{"formula": "NbBiO₄", "sg": "No. 13", "case": "at the lattice parameters of InNbO₄", "xc": "HSE06", "calculated bandgap [eV]": 3.09, "experiment": "unstrained NbBiO4 (phase not stated): band gap = 2.6 eV"}
{"formula": "PdLaMgSi₂", "sg": "No. 22", "xc": "HISS", "calculated bandgap [eV]": 0.00}
{"formula": "TiZr", "sg": "No. 164", "case": "periodic 2/2 multilayer", "xc": "HSE06", "calculated bandgap [eV]": 0.00}
{"formula": "Zn₂Mg₃O₅", "sg": "No. 139", "case": "+5.4% shear deformation between [001] and [100]", "xc": "MS2", "calculated bandgap [eV]": 2.26}